Simulation summary

SnSb3 (I4/mmm) / revTPSS (remark: doubtful) / mean Fermi velocity 9.059 10⁵ m/s
Ag2NiAu (P4/mmm), at 1.5 GPa / r²SCAN / mean Fermi velocity 4.960 10⁵ m/s
PtPdCdIn (Pmmm) / GGA-PBEsol (remark: doubtful) / mean Fermi velocity 7.552 10⁵ m/s
TaNbN2 (P-3m1), +1.5% biaxial strain in the (11-20) plane, other dimensions held / optB88-vdW (remark: doubtful) / mean Fermi velocity 4.090 10⁵ m/s
Ga (R-3m) / HSE12s (remark: doubtful) / mean Fermi velocity 15.11 10⁵ m/s
vanadium(IV) telluride (R3m), at 1.5 GPa / LDA / mean Fermi velocity 2.110 10⁵ m/s
ZnNiN (P4/mmm) / r²SCAN / mean Fermi velocity 3.040 10⁵ m/s
ZnRhTe (F-43m), +2.4% biaxial strain in the (110) plane / LAK / mean Fermi velocity 6.453 10⁵ m/s
Ti3Sn (Pm-3m), +0.8% biaxial strain in the (001) plane / r2SCAN+SOC / mean Fermi velocity 1.834 10⁵ m/s / energy relative to the unstrained cell 0.689 meV/atom / mean in-plane stress, positive in tension 0.649 GPa
Cu2SnSb (P-6m2), on the lattice of Ni2SnSb / vdW-DF2 (remark: doubtful) / mean Fermi velocity 8.504 10⁵ m/s
Ti2CrAg (P4/mmm), on the lattice of Zr2CrAg / vdW-DF3-opt2 (remark: doubtful) / mean Fermi velocity 2.548 10⁵ m/s
AuPTe (Cm), +1.2% uniaxial strain along [010] / HSE06 (remark: doubtful) / mean Fermi velocity 7.648 10⁵ m/s